Calculated properties

bixbyite Y$_{2}$O$_{3}$, Ar interstitial; DD-RSH-CAM (remark: the guest may have taken a host atom's site; this charge state isn't settled); r$_{min}$(Ar–Y), charge state q = +2: 2.62 Å